DFT results

crystal  symmetry  system  method  remark  result
Sr<sub>6</sub>RhGa<sub>2</sub>  P31m, no. 157  In substituting for Ga, 1/6 substitution  HSE  -  average DOS within approximately ±0.4 eV of the Fermi level 0.543 states/eV per atom
MgLaNi<sub>2</sub>Si<sub>2</sub>  C2/m, no. 12  Co substituting for Ni, 1/8 substitution  GGA-PBEsol  -  average DOS within approximately ±0.4 eV of the Fermi level 0.615 states/eV per atom
Al<sub>6</sub>P<sub>5</sub>As  C222, no. 21  -  r²SCAN  -  lattice parameter a 5.514 Å; b 16.54 Å; length of lattice vector c 5.507 Å
HgTl<sub>2</sub>F<sub>2</sub>  I4/mmm, no. 139  neutral Hg on the Tl site, 25-atom supercell, elemental reference states  r2SCAN-L  doubtful: it includes the strain energy of another functional's geometry  E<sub>f</sub> 1.86 eV
LiNbO3-type zinc metagermanate  R3c, no. 161  Fe substituting for Zn, 1/8 substitution  HSE  -  calculated gap between the highest occupied and lowest unoccupied levels 1.206 eV; net spin magnetization integrated over the cell 4 μB; maximum local spin moment 3.655 μB
In<sub>5</sub>P<sub>2</sub>As<sub>3</sub>  F222, no. 22  Sn substituting for As (site 2 of 2), 1/9 substitution  GGA-PBEsol  -  calculated gap between the highest occupied and lowest unoccupied levels 0.000 eV
Cu<sub>4</sub>MnTe<sub>3</sub>Se  Cm, no. 8  -  GGA-PBEsol  -  average DOS within approximately ±0.4 eV of the Fermi level 0.426 states/eV per atom; degree of spin polarisation around E<sub>F</sub> 40.96 %; maximum local spin moment 3.384 μB; alloy formation enthalpy from the I-42m parent compounds Cu<sub>4</sub>MnSe<sub>4</sub> and Cu<sub>4</sub>MnTe<sub>4</sub> 3.530 meV atom⁻¹
Y<sub>2</sub>Ni<sub>2</sub>Te (11-20) surface  P-6m2, no. 187  4.0 Å thick  r²SCAN  -  work function φ 3.83 eV
L12 Pt3Ag  Pm-3m  Sc substituting for Pt, 1 in 24  GGA-PBEsol  -  average DOS within approximately ±0.4 eV of the Fermi level 0.828 states/eV per atom
Rb2AgAsS4  P-1  neutral Rb vacancy (8-fold site), 32-atom cell  HSE  -  calculated max. energy gap near E<sub>F</sub> 2.599 eV; calculated gap between the highest occupied and lowest unoccupied levels 0.000 eV
Ba<sub>2</sub>As  Pnma, no. 62  neutral Ba vacancy (10-fold site), supercell size: 24 atoms, chemical potential limit: As-rich  HSE  doubtful: it includes the strain energy of another functional's geometry  E<sub>f</sub> -1.51 eV
BaGe<sub>7</sub>As<sub>10</sub>P<sub>2</sub>  P-1, no. 2  -  r²SCAN  -  harmonic mean of the directional hole effective masses 0.411 m0; alloy formation enthalpy from the R-3 parent compounds BaGe<sub>7</sub>P<sub>12</sub> and BaGe<sub>7</sub>As<sub>12</sub> 5.885 meV atom⁻¹
Ga<sub>4</sub>AlPSb<sub>4</sub> (100) surface  Imm2, no. 44  4.2 Å thick  HSE  -  calculated direct band gap 1.202 eV
TaNb2VC2  P3m1  -  GGA-PBEsol  without LO-TO splitting  maximum zone-center phonon frequency (no LO-TO splitting) 663 cm^-1
V<sub>4</sub>MoSn  Amm2, no. 38  -  mBEEF  -  calculated band-gap energy 0.00 eV
MgZn<sub>7</sub>S<sub>5</sub>Se<sub>3</sub>  Cm, no. 8  neutral Zn vacancy (site 5 of 7), 32-atom supercell, elemental reference states  LDA  doubtful: it includes the strain energy of another functional's geometry  E<sub>f</sub> 3.89 eV
Pt2Ni3B2  C2/m  -  r²SCAN  -  lattice parameter a 8.019 Å; b 3.016 Å; length of lattice vector c 6.553 Å
Na<sub>3</sub>Ba<sub>3</sub>AsSb<sub>2</sub> (10-10) surface  P-62m, no. 189  21.6 Å thick  BEEF-vdW  -  E<sub>vac</sub> − E<sub>VBM</sub> 3.09 eV
pentavanadium octasulfide (V<sub>5</sub>S<sub>8</sub>)  C2/m, no. 12  Co substituting for vanadium (site 1 of 3), 1/10 substitution  optPBE-vdW  doubtful: it includes the strain energy of another functional's geometry  substitutional energy 1.49 eV
TaCo5  Cmmm  -  PBEsol+DMFT  -  maximum dynamically screened moment of a d shell in the paramagnetic state 0.553 μB; instantaneous d-shell moment (maximum over sites) 1.540 μB
Zr4CuAu3In4  P-43m  -  GGA-PBEsol  -  alloy formation enthalpy from the F-43m parent compounds ZrAuIn and ZrCuIn 9.275 meV atom⁻¹
MgAu7Al2  I4/mmm  (110) surface, 8.5 Å film  GGA-PBEsol  -  work function φ 4.66 eV
Ca3Mg4Ge4  C2/m  neutral Ca vacancy (13-fold site), 33-atom cell  r²SCAN  -  average DOS within approximately ±0.4 eV of the Fermi level 0.184 states/eV per atom
Ba4SnS5  I4/m  -  HSE  -  calculated band-gap energy 2.35 eV
NbRh  P4/mmm, no. 123  Co substituting for Nb, 1/16 substitution  HSE  -  average DOS within approximately ±0.4 eV of the Fermi level 0.551 states/eV per atom
Co2AlSi2  C2/m  -  PET-OMat-S (machine-learned potential)  -  mean atomic volume 12.5 Å³/atom
Co3Pt  I4/mmm  (100) surface, 3.6 Å film  GGA-PBEsol  -  surface energy γ 2.64 J m⁻²
La<sub>2</sub>Pd<sub>6</sub>Zn  P-3m1, no. 164  -  GGA-PBEsol  -  average DOS within approximately ±0.4 eV of the Fermi level 0.265 states/eV per atom
Ti<sub>3</sub>MoPt  Cmcm, no. 63  -  PET-MAD-S 1.6 (machine-learned potential)  without LO-TO splitting  maximum zone-center phonon frequency (no LO-TO splitting) 300 cm^-1
In2Al2BAs2P3  Cm  -  r²SCAN  -  alloy formation enthalpy from the Cm parent compounds In<sub>2</sub>Al<sub>2</sub>BP<sub>5</sub> and In<sub>2</sub>Al<sub>2</sub>BAs<sub>5</sub> -13.18 meV atom⁻¹
CuNiZn2Ge  P2/m  -  r2SCAN-L  -  average DOS within approximately ±0.4 eV of the Fermi level 0.284 states/eV per atom
Ba<sub>4</sub>Si<sub>2</sub>Te<sub>7</sub>S  Pm, no. 6  -  TASK  -  harmonic mean of the directional hole effective masses 1.006 m0